Computed values

KTlGeSe3 (No. 12) was studied in r2SCAN+rVV10, where its effective hole mass parallel to b equals 0.63 m0, its mh* (3° from a) equals 1.4 m0 and its hole effective mass at 3° from the c* axis equals 3.9 m0. Ce3Pa2PuN6 (No. 12) was studied in r²SCAN, where its plasma energy equals 2.17 eV, its root-mean-square Fermi velocity equals 2.25 ×10⁵ m/s, its ρλ equals 26.4 ×10⁻¹⁶ Ω m², its ħω_p,min equals 1.76 eV, its maximum plasma frequency equals 2.35 eV and its product of bulk resistivity and mean free path (ρ0λ) along the optimal axis equals 22.5 ×10⁻¹⁶ Ω m². Within r2SCAN+rVV10, Cu2ZnMnTe4 (No. 121) is found to have a Cu 3d PDOS at EF (states/eV/Cu atom) of 0.43, a Zn 3d PDOS at EF (states/eV/Zn atom) of 0.018, a Mn 3d PDOS at EF (states/eV/Mn atom) of 0.38, a Te 5s PDOS at EF (states/eV/Te atom) of 0.009 and a Te 5p PDOS at EF (states/eV/Te atom) of 0.65. Within r2SCAN+rVV10, AsTe3 (No. 65) is found to have a DOS at the Fermi level of 0.53 per eV per atom. Within r²SCAN, Ta2VRu (No. 123) is found to have a reflectance at 450 nm of 52 %, a reflectance at 550 nm of 52 %, a reflectance at 633 nm of 54 % and a reflectance at 650 nm of 55 %. Y3Cu9Zn2 (No. 71) was studied in r²SCAN, where its hyperbolic bandwidth equals 0.00 eV and its interband ε2 averaged over 800–2500 nm equals 49. Within HSE, MgMnV2O6 (No. 8) is found to have a largest magnitude of the magnetisation integrated over one Mn-centred atomic sphere of 3.98 μ_B and a largest magnitude of the magnetisation integrated over one V-centred atomic sphere of 0.80 μ_B. Within r2SCAN+rVV10, Na4EuGe2Te6 (C2) is found to have a size of the Ge NMR quadrupolar coupling CQ of 21.2 MHz and a maximum germanium nuclear quadrupole resonance (NQR) frequency of 3.53 MHz.